Computed values

* nickel(II) orthosilicate spinel, substitutional Nb on the Si site, 1 in 4: DD-RSH-CAM calculated widest DOS gap near the Fermi level E<sub>F</sub> 4.004 eV, calculated energy gap between occupied and unoccupied states 1.865 eV, net spin magnetisation per cell 15 Bohr magnetons, largest atomic spin magnetic moment 1.838 Bohr magnetons
* (100)-oriented Au<sub>2</sub>InPd surface [I-4m2], 10.3 Å film: DFT (r2SCAN) (remark: doubtful) electronic DOS in a window of about ±0.2 eV centered on the Fermi energy 0.434 states/eV per atom
* Co<sub>4</sub>Ni<sub>2</sub>Pt [Cm]: v2-sregTM net spin moment 1.2 Bohr magnetons per atom
* Fe4Pt3Ni5 [P4/mmm], neutral Ni vacancy (next to 4 Fe, 4 Ni and 4 Pt), 48-atom cell: DFT (r2SCAN) electronic DOS in a window of about ±0.4 eV centered on the Fermi energy 0.776 states/eV per atom, spin polarization near the Fermi level -63.12 %, net spin magnetisation per cell 68.43 Bohr magnetons, largest atomic spin magnetic moment 3.177 Bohr magnetons
* rutile SnO2 [P42/mnm], Ru substituting for Sn, 1 in 8: hybrid DFT (HSE06) (remark: doubtful: it includes the strain energy of another functional's geometry) substitutional energy 2.1 eV
* Mo3Cu4Al4 [Cm], Co substituting for Cu (site 4 of 4), 1 in 12: PET-OMat-S (machine-learned potential) substitutional energy -0.3 eV
* CoIr<sub>6</sub>Ni [C2/m], neutral Ir vacancy (next to 3 Co, 8 Ir and 1 Ni), 32-atom cell: r2SCAN+rVV10 electronic DOS in a window of about ±0.4 eV centered on the Fermi energy 0.986 states/eV per atom, spin polarization near the Fermi level -14.17 %, net spin magnetisation per cell 15.07 Bohr magnetons, largest atomic spin magnetic moment 2.101 Bohr magnetons
* Ag2HgSnTe4 [I-42m], In substituting for Hg, 1 in 4: DFT (r2SCAN) (remark: doubtful) substitutional energy -0.6 eV
* HfTiS2Se2 [C2/m], P substituting for S, 1 in 12: DFT (r2SCAN) (remark: doubtful: it includes the strain energy of another functional's geometry) substitutional energy 2.6 eV
* BaMn2PAs [I4mm], Te substituting for As, 1 in 5: r2SCAN+rVV10 (remark: doubtful: the cells may be in different spin or electronic states, so their differences needn't come from the stated change) electronic DOS in a window of about ±0.4 eV centered on the Fermi energy 0.593 states/eV per atom
* Ba<sub>9</sub>In<sub>4</sub> [P-1], neutral In vacancy, 26-atom cell: DFT (PBEsol) electronic DOS in a window of about ±0.4 eV centered on the Fermi energy 1.131 states/eV per atom
* Mg15BeC32 [Immm]: mBEEF calculated widest DOS gap near the Fermi level E<sub>F</sub> 3.085 eV, calculated energy gap between occupied and unoccupied states 3.085 eV